Computed values

With EAM (force field), we obtain for TaTiCo3Cu (space group R3m) a volume of 13.1 Å³/atom.
With r2SCAN, we obtain for TaMo2CN2 (space group P3m1) an energy of formation of -0.62 eV/atom.